Calculated properties

With HSE06, we obtain for a Si vacancy with added 4 H near the interface of SiO₂ on Si(001) (model 2) (located in Si, interface 1 at a distance of 2.7 Å) (remark: one site in one model; shallow levels aren't counted) a stable charge across the gap of Si of 0.00 e.